| crystal | case | theory | shortest Si-Al distance [Å] | expansion normal to the boundary, relative to the clean one [Å] |
|---|---|---|---|---|
| Si at the Σ11 (113)[1-10] symmetric tilt grain boundary in fcc Al | substituting for Al, 2.52 solute atoms per nm² | DFT (r2SCAN) | 2.62 | -0.04 |